Calculations on MgRb2CsBr5 (No. 71) (+0.75% biaxial strain in the (100) plane) with r2SCAN+D3(BJ) yield a volume of 36.8 Å³/atom. Calculations on Al4P3Sb (No. 38) with GFN1-xTB (tight binding) yield a volume of 22.1 Å³/atom. Calculations on Ga4C3 (R-3m) (+0.8% biaxial strain in the (0001) plane) with HISS yield a calculated smallest direct gap of 2.775 eV, an energy relative to the unstrained cell of 2.176 meV/atom and a mean in-plane stress, positive in tension of 3.553 GPa. Calculations on Ga4HgP4Te (No. 160) with GAM yield a formation energy of -0.18 eV/atom. Calculations on Zn4Rh2La (No. 139) with r²SCAN yield a density of states within about 0.2 eV of the Fermi level of 0.496 states/eV per atom. Calculations on CrAuO2 (No. 63) with HSE06 (remark: doubtful) yield a hole mass (harmonic mean over directions) of 0.708 m_e. Calculations on TiRh2Zn (Fm-3m) with HSE06 yield a calculated band gap of 0.00 eV. With PBEsol+SOC, we obtain for Rb3ClBr2 (P-3m1) (on the lattice of Cs3ClBr2) a calculated band gap of 3.84 eV. With LDA, we obtain for Rb3KI4 (Cmmm) (remark: doubtful: it includes the strain energy of another functional's geometry) a formation energy of -1.75 eV/atom. With GGA-PBEsol, we obtain for AsTeF (No. 186) a hole mass (harmonic mean over directions) of 0.647 m_e. With r²SCAN, we obtain for Ga2CuNiCo (No. 156) a volume of 13.1 Å³/atom. With LDA, we obtain for Ba2CaCl6 (P-62m) a mean electron effective mass of 0.56 m_e.